Formula; Symmetry; Case; Functional; Remark; Result
ordered AlTe₀.₂₅Se₀.₅S₀.₂₅; #156; +2.25% shear deformation between [11̄00] and [0001]; r2SCAN+rVV10; -; "elastic strain energy 0.337 meV per atom; shearing stress 0.189 GPa"
TiO₂; #62; -4.5% equibiaxial strain in (001), other strain components zero; MACE-MPA-0 (machine-learned potential); doubtful; "elastic strain energy 19.79 meV per atom; direction-averaged in-plane stress σ_ip (positive for tension) -3.721 GPa"
ordered GaP₀.₈As₀.₂; #160; +1.5% shear deformation between [0001] and [11̄00]; DFT-PBEsol; -; "elastic strain energy 0.667 meV per atom; shearing stress 0.668 GPa"
HfGe₄SiN₈; #160; +0.8% equibiaxial strain in (101̄0); DFT-PBEsol; -; "elastic strain energy 1.753 meV per atom; direction-averaged in-plane stress σ_ip (positive for tension) 3.469 GPa"
ordered Mg₀.₅Zn₀.₅O; #166; under uniaxial strain of +2.4% in the [0001] direction, other dimensions fixed; MACE-MPA-0 (machine-learned potential); -; "elastic strain energy 5.191 meV per atom; longitudinal stress in uniaxial tension (+) or compression (−) 6.895 GPa"
B1 NbC; -; -2.4% equibiaxial strain in (001); PET-OMat-S (machine-learned potential); -; "elastic strain energy 29.51 meV per atom; direction-averaged in-plane stress σ_ip (positive for tension) -18.49 GPa"
In₂Ga₅As₇; #160; +2% equibiaxial strain in (0001), other strain components zero; PET-OMAD-S (machine-learned potential); -; "elastic strain energy 8.091 meV per atom; direction-averaged in-plane stress σ_ip (positive for tension) 2.587 GPa"
ordered Ge₀.₆₂₅Si₀.₃₇₅; #8; +3% equibiaxial strain in (001), other strain components zero; DFT (LDA); -; "elastic strain energy 21.94 meV per atom; direction-averaged in-plane stress σ_ip (positive for tension) 5.136 GPa"
InFeO₃; #194; -3% equibiaxial strain in (0001), other strain components zero; PET-OMat-S (machine-learned potential); -; "elastic strain energy 30.26 meV per atom; direction-averaged in-plane stress σ_ip (positive for tension) -13.99 GPa"
Sb3InSe2Te4; -; sheet, +1.5% uniaxial strain in its plane, at right angles to a shortest lattice vector, other dimensions held; PET-OMat-S (machine-learned potential); -; "elastic strain energy 1.274 meV per atom; σ_2D (uniaxial, tensile positive) 0.835 N/m"
ordered In₀.₂₅Ga₀.₅Al₀.₂₅P; #38; -3% equibiaxial strain in (100), other strain components zero; GFN1-xTB (tight binding); -; "elastic strain energy 23.22 meV per atom; direction-averaged in-plane stress σ_ip (positive for tension) -5.789 GPa"
KYAg₈; #12; -1.5% equibiaxial strain in (001); DFT-PBE; doubtful; elastic strain energy 1.029 meV per atom
LiLaIn₆; #123; uniaxial strain ε = +1% along [110]; MACE-MPA-0 (machine-learned potential); -; "elastic strain energy 0.362 meV per atom; longitudinal stress in uniaxial tension (+) or compression (−) 0.450 GPa"
BaCaTi2O6; Fm-3m; -1.2% biaxial strain in the (001) plane; rigid-ion Morse (force field); -; "elastic strain energy 2.843 meV per atom; direction-averaged in-plane stress σ_ip (positive for tension) -3.183 GPa"
InGa₂N₃; #36; uniaxial strain ε = -0.5% along [100]; PET-OMAD-S (machine-learned potential); -; "elastic strain energy 0.224 meV per atom; longitudinal stress in uniaxial tension (+) or compression (−) -1.136 GPa"
BaPbS2; R-3m; -1% uniaxial strain along [11-20]; DFT-PBEsol; -; "elastic strain energy 0.506 meV per atom; longitudinal stress in uniaxial tension (+) or compression (−) -0.540 GPa"
ordered Mg₂Si₀.₅Ge₀.₅; #123; under uniaxial strain of +3% in the [100] direction, other dimensions fixed; DFT-PBE; -; "elastic strain energy 6.281 meV per atom; longitudinal stress in uniaxial tension (+) or compression (−) 2.935 GPa"
Bi₃SbPO₄Cl; #8; +2.4% equibiaxial strain in (001), other strain components zero; DFT-PBE; -; "elastic strain energy 6.959 meV per atom; direction-averaged in-plane stress σ_ip (positive for tension) 2.537 GPa"
ZrTiVSi₃; #38; +2.25% shear deformation between [001] and [010]; PET-MAD-S 1.6 (machine-learned potential); -; "elastic strain energy 2.234 meV per atom; shearing stress 2.028 GPa"
rock-salt NaI; -; +0.8% equibiaxial strain in (110); PET-OMat-S (machine-learned potential); -; "elastic strain energy 0.425 meV per atom; direction-averaged in-plane stress σ_ip (positive for tension) 0.236 GPa"
Se; #152; under uniaxial strain of +2% in the [0001] direction, other dimensions fixed; PBE+D3(BJ); -; "elastic strain energy 2.364 meV per atom; longitudinal stress in uniaxial tension (+) or compression (−) 1.987 GPa"
TiZr₂S₆; -; nanosheet, uniaxial strain ε_yy = +1.2%, y in-plane and ⊥ shortest lattice vector; PET-OMAD-S (machine-learned potential); -; "elastic strain energy 1.124 meV per atom; σ_2D (uniaxial, tensile positive) 0.822 N/m"
ordered K₀.₅Na₀.₅GaTe₂; #97; uniaxial strain ε = -1% along [110]; MACE-MPA-0 (machine-learned potential); -; "elastic strain energy 0.235 meV per atom; longitudinal stress in uniaxial tension (+) or compression (−) -0.237 GPa"
c-BN; -; +3% equibiaxial strain in (111); DFT-r2SCAN; -; "elastic strain energy 32.49 meV per atom; direction-averaged in-plane stress σ_ip (positive for tension) 28.17 GPa"